DFT results

Compound  Symmetry  System  Method  Remark  Result
cubic ordered Cd0.75Zn0.25Se  P-43m  -  PBEsol  doubtful  static dielectric constant 13.0
trigonal Sn6SiC  P3m1  -0.75% equibiaxial strain in (0001)  PBEsol  -  volume 27.5 Å³ per atom
monoclinic ZnNa2GeSe4  Pc  -  r2SCAN  -  bulk modulus 21 GPa
TlTeH  P-1  -  rVV10  -  volume 29.7 Å³ per atom
orthorhombic InB3Sb2As2  Amm2  -  HSE06  -  density of states within about 0.2 eV of the Fermi level 0.126 states/eV per atom
monoclinic SrGeP2O8  C2/m  +0.5% uniaxial strain parallel to [010]  HSE06  -  theoretical smallest direct gap 6.606 eV
orthorhombic CN  Pnnm  +0.5% uniaxial strain parallel to [010]  MACE-MPA-0+D3(BJ) (machine-learned potential)  -  lowest optical phonon at the zone centre (negative if imaginary) 286.9 cm⁻¹
hexagonal Ga2ZnAgTi2  P-6m2  under 12 GPa  PBEsol  without LO-TO splitting  highest zone-center phonon frequency 285 cm⁻¹